First-principles data

| Crystal | Symmetry | Case | Method | Remark | Work function Φ [eV] |
|---|---|---|---|---|---|
| (100)-oriented Mn3B4 surface | No. 71 | film 4.4 angstroms in thickness | PBEsol | doubtful | 4.84 |
| SbSe2 | - | sheet | LDA | - | 5.53 |